r2SCAN meta-GGA predicts that WSi [P-6m2] has a resistivity times mean free path, ρλ (in the basal plane) of 21.12 10⁻¹⁶ Ω m² and a resistivity times mean free path, ρλ (along c) of 13.90 10⁻¹⁶ Ω m².
r2SCAN meta-GGA predicts that α-Ti [P63/mmc] (-1.6% biaxial strain in the (0001) plane) has a resistivity times mean free path, ρλ (in the basal plane) of 13.66 10⁻¹⁶ Ω m², a resistivity times mean free path, ρλ (along c) of 10.35 10⁻¹⁶ Ω m², an energy relative to the unstrained cell of 6.142 meV/atom and a mean in-plane stress, positive in tension of -3.713 GPa.
AM05 predicts that rock-salt NbC ((111) in-plane biaxial strain of +0.8%) has a resistivity times mean free path, ρλ (in the basal plane) of 7.259 10⁻¹⁶ Ω m², a resistivity times mean free path, ρλ (along c) of 6.984 10⁻¹⁶ Ω m², an energy relative to the unstrained cell of 2.420 meV/atom and a mean in-plane stress, positive in tension of 4.530 GPa.
GGA-PBE gives infinite-layer CuCaO2 a resistivity times mean free path, ρλ (in the basal plane) of 12.71 10⁻¹⁶ Ω m² and a resistivity times mean free path, ρλ (along c) of 914.3 10⁻¹⁶ Ω m².
GGA-PBEsol predicts that NiCoGe2 [P4/mmm] (cell parameters taken from CoNiSi2) has a resistivity times mean free path, ρλ (in the basal plane) of 7.426 10⁻¹⁶ Ω m² and a resistivity times mean free path, ρλ (along c) of 8.950 10⁻¹⁶ Ω m².
GGA-PBEsol predicts that W [P6/mmm] has a resistivity times mean free path, ρλ (in the basal plane) of 7.202 10⁻¹⁶ Ω m² and a resistivity times mean free path, ρλ (along c) of 3.626 10⁻¹⁶ Ω m².
r2SCAN meta-GGA gives HfTiN2 [P-6m2] a resistivity times mean free path, ρλ (in the basal plane) of 25.09 10⁻¹⁶ Ω m² and a resistivity times mean free path, ρλ (along c) of 8.513 10⁻¹⁶ Ω m².
r2SCAN meta-GGA gives Mo ((001) in-plane biaxial strain of +1.6%) a resistivity times mean free path, ρλ (in the basal plane) of 6.537 10⁻¹⁶ Ω m², a resistivity times mean free path, ρλ (along c) of 6.285 10⁻¹⁶ Ω m², an energy relative to the unstrained cell of 13.23 meV/atom and a mean in-plane stress, positive in tension of 8.130 GPa.
PBE+D3 gives B2 ZnAu (uniaxial strain ε = -0.5% along [111]) a resistivity times mean free path, ρλ (in the basal plane) of 8.304 10⁻¹⁶ Ω m², a resistivity times mean free path, ρλ (along c) of 8.083 10⁻¹⁶ Ω m², an energy relative to the unstrained cell of 0.154 meV/atom and a uniaxial stress, positive in tension of -0.617 GPa.
GGA-PBEsol predicts that rock-salt LuS [Fm-3m] (-0.75% biaxial strain in the (001) plane) has a resistivity times mean free path, ρλ (in the basal plane) of 8.980 10⁻¹⁶ Ω m², a resistivity times mean free path, ρλ (along c) of 9.149 10⁻¹⁶ Ω m², an energy relative to the unstrained cell of 2.094 meV/atom and a mean in-plane stress, positive in tension of -2.426 GPa.
GGA-PBEsol predicts that rock-salt TaC ((001) in-plane biaxial strain of -0.5%) has a resistivity times mean free path, ρλ (in the basal plane) of 6.806 10⁻¹⁶ Ω m², a resistivity times mean free path, ρλ (along c) of 6.927 10⁻¹⁶ Ω m², an energy relative to the unstrained cell of 1.573 meV/atom and a mean in-plane stress, positive in tension of -4.659 GPa.
r2SCAN meta-GGA gives Pt2Si [I4/mmm] a resistivity times mean free path, ρλ (in the basal plane) of 17.29 10⁻¹⁶ Ω m² and a resistivity times mean free path, ρλ (along c) of 6.380 10⁻¹⁶ Ω m².